{"compound": "rutile SnO2", "space_group": "P42/mnm", "system": "Sb on Sn's site next to Zn on Sn's site, charge 0, spin 1/2, about Cs symmetry, nucleus: Sn with 6 O at 1.99 to 2.16 Å, 2.16 Å from the atom with the most spin", "method": "DD-PBE0 on HSE06 geometries", "remark": "the isotropic part lacks core polarization", "Fermi contact term of the ¹¹⁹Sn hyperfine interaction [MHz]": 116, "anisotropic ¹¹⁹Sn hyperfine coupling constant b (A∥ = a + 2b) [MHz]": 6.22}